compound	symmetry	case	method	remark	result
HfAgZn (11-20)	P-6m2	11.3 Å slab	DFT-PBEsol	-	mean NN distance 2.705 Å; slab thickness between the outermost nuclei 9.310 Å; minimum distance between any two atoms 2.549 Å
Hf3Ti2C2N3 (010)	Imm2	4.5 Å slab	r2SCAN+SOC	-	work function 2.45 eV
TaNiAl2 (110)	P4/mmm	4.0 Å slab	TASK	-	density of electronic states g(E) within roughly 0.2 eV on either side of the Fermi level 0.330 states/eV per atom
Hf2Au8Zn (001)	Immm	12.7 Å slab	mBEEF	doubtful: it includes the strain energy of another functional's geometry	surface formation energy 1.34 J/m²
CaMnF6	Fm-3m	-	MS-B86bl	doubtful	harmonic mean of the directional hole effective masses 5.830 m_0
Hf6CuGa2	P-62m	Ge substituting for Ga, 1 in 6	DFT-HSE06	-	density of electronic states g(E) within roughly 0.4 eV on either side of the Fermi level 0.603 states/eV per atom
Zr2TiRuN4 (100)	P2_1/m	10.2 Å slab	HSEsol	doubtful: it includes the strain energy of another functional's geometry	surface formation energy 2.69 J/m²
TaRh4	I4/mmm	-	DFT-r2SCAN	-	cell volume per atom 14.5 Å³/atom
γ2-Mn5Al8	R3m	substitutional Pd on the Al site (next to 9 Al and 3 Mn), 1 out of 16	DFT-r2SCAN	-	unit-cell parameter a 12.75 Å; unit-cell parameter c 7.969 Å; mean dopant–neighbour distance over the 12 closest atoms 2.658 Å; relative change in volume per atom 0.404 %
LiCdBO3	P-1	(110) surface, 4.4 Å film	r2SCAN+D3(BJ)	doubtful: it includes the strain energy of another functional's geometry	surface formation energy 1.00 J/m²
Y2PbTe4	C2/m	(001) surface, 6.8 Å film	DFT-HSE06	-	computed lowest direct band-gap energy E_dir 0.904 eV
Ga8Te3Se5	-	As substituting for Se (site 1 of 5) in a sheet, 6.67% As	DFT-PBEsol	doubtful	E_vac − E_VBM 5.48 eV
ordered HfTaS1.5Se2.5	Pm	atomically thin sheet, 2-layer	rMS-RPBEl	-	density of electronic states g(E) within roughly 0.2 eV on either side of the Fermi level 0.381 states/eV per atom
Mn7PdN2	P4/mmm	-	PBEsol+DMFT	-	maximum dynamically screened moment of a d shell in the paramagnetic state 3.911 Bohr magnetons; largest unscreened (instantaneous) d-shell local moment 3.993 Bohr magnetons
HfTa2VC3	R3m	neutral Hf-on-V antisite, 28-atom cell, from the pure elements	DFT-r2SCAN	-	defect formation enthalpy ΔHf -0.60 eV
Heusler MnRh2Al	-	substitutional Co on the Mn site, 1 out of 8	DFT-r2SCAN	-	density of electronic states g(E) within roughly 0.4 eV on either side of the Fermi level 0.466 states/eV per atom; spin polarization around the Fermi energy 50.06 %; net spin magnetization integrated over the cell 34.87 Bohr magnetons; max. atomic spin moment ms 3.869 Bohr magnetons
La2GeI2	P-3m1	atomically thin sheet, 3-layer	r2SCAN+D3(BJ)	-	cleavage energy Ecl 0.21 J/m²
RuCo	P3m1	substitutional Ir on the Co site (site 3 of 5), doped with 20% iridium	DFT (LDA)	-	density of electronic states g(E) within roughly 0.4 eV on either side of the Fermi level 1.172 states/eV per atom; spin polarization around the Fermi energy -4.98 %; net spin magnetization integrated over the cell 4.43 Bohr magnetons; max. atomic spin moment ms 1.355 Bohr magnetons
Si4CGe3	Pmm2	-	HSE12s	-	density of electronic states g(E) within roughly 0.4 eV on either side of the Fermi level 0.032 states/eV per atom
Sr2CuS2O	Immm	-	MS-PBEl	doubtful: it includes the strain energy of another functional's geometry	ΔEf -1.59 eV per atom
ordered YSc0.5Al0.5N2	C2/m	substitutional Zr on the Y site, 1 out of 8	DFT-HSE06	-	computed largest Eg near the Fermi energy 1.218 eV; computed occupied-unoccupied gap 0.000 eV
Fr2VOF5	I4mm	-	r2SCAN+rVV10	doubtful: it includes the strain energy of another functional's geometry	ΔEf -3.08 eV per atom
IrRh2Pt	P4/mmm	(110) surface, 9.6 Å film	DFT-PBEsol	-	work function 5.44 eV
ordered Mg0.5Cd0.5S0.5Se0.5 (100)	Pmn2_1	6.2 Å slab	DFT-PBEsol	-	E_vac − E_VBM 5.99 eV
Y9Al3SO2	P-3m1	-	SevenNet-0 (machine-learned potential)	-	cell volume per atom 23.4 Å³/atom
GeSi2	P2/m	substitutional P on the Si site (next to 2 Ge and 2 Si), 1 out of 16	DFT (LDA)	doubtful: it includes the strain energy of another functional's geometry	substitution energy 0.21 eV
cubic BaF2 (110)	-	10.9 Å slab	DFT-r2SCAN	-	electron affinity (EA) 0.33 eV
BaPdIn	P-62m	(10-10) surface, 6.7 Å film	DFT-HSE06	-	computed energy gap 0.00 eV
Na2Pd3O4	Immm	neutral Na vacancy defect, 36-atom supercell	DFT-r2SCAN	doubtful: the moment doesn't fit the electron count, so bands are partly filled on this k-mesh	net spin magnetization integrated over the cell 0.768 Bohr magnetons; max. atomic spin moment ms 0.127 Bohr magnetons
Li4SrAs2 (11-20)	R-3m	8.7 Å slab	DFT (LDA)	-	surface formation energy 0.88 J/m²
HfCl2Br2	P2/c	Bi substituting for Hf, 1 in 6	r2SCAN+rVV10	doubtful: it includes the strain energy of another functional's geometry	substitution energy 5.88 eV
GaS	C2/m	sheet, 3 layers	r2SCAN+D3(BJ)	-	harmonic mean of the directional hole effective masses 1.652 m_0